{"compound": "a shorted capacitor of wurtzite Al0.67Sc0.33N (0001) on Ti-ended TiN(111) and under Ru(0001)", "system": "8 cation planes thick, ordered alloy with zigzag chains of the rarer cation, rock-salt TiN and hcp Ru strained to fit the film, abrupt single-domain model, polarized away from the top interface", "method": "TASK on r2SCAN+rVV10 geometries", "remark": "the same calculation in HSE06 missed its lab check; the bottom electrode is strained by up to 5.6%", "electron Schottky barrier height with polarization pointing away from the interface [eV]": 2.03, "electron SBH at the interface on the head side of the polarization vector [eV]": 2.10, "Φp (P pointing away from the interface) [eV]": 1.94, "hole barrier Φh at the interface with positive bound polarization charge [eV]": 1.87}
{"compound": "α-cristobalite SiO2(101) with 4.9 single silanols per nm²", "system": "O atom (in C9H17HfN2O3; bonded to 2 O) of the adsorbed product of the step O-Hf(C5H5)(NMe2)2* + O3 → O-Hf(NMe2)2(C5H5O3)* (earlier: HfCp(NMe2)3 binds at O-H and loses NMe2 as HNMe2), coverage 0.61 per nm²", "method": "PBEsol ΔSCF on r2SCAN+rVV10 geometries", "remark": "its lab check passed, but had no case like this; the product may have lower forms; less sure, as electrons probably drifted into a level that the hole pulls down", "binding energy Eb of the oxygen 1s level with respect to the vacuum level of the surface without adsorbates (calibrated to one measured line) [eV]": 539.96, "ΔEB(O 1s) relative to the substrate line [eV]": 2.02}
{"compound": "gaseous Mo(MeCp)(CO)2(NO)⁺", "system": "cation of: dicarbonyl(methylcyclopentadienyl)(nitrosyl)molybdenum", "method": "ωB97M-V//ωB97X-D3(BJ)", "2S+1 (ground state)": 2}
{"compound": "rhodium aluminide", "space_group": "Pm-3m", "system": "random distribution of interstitial oxygen, 11.8 defects per 100 lattice sites, static lattice, directionally averaged", "method": "LDA + Kubo-Greenwood on PBEsol geometries", "remark": "not checked against measurements; not fully relaxed", "ρ0 [μΩ cm]": 232, "residual electrical resistivity normalized by defect concentration [μΩ cm per % of sites]": 20}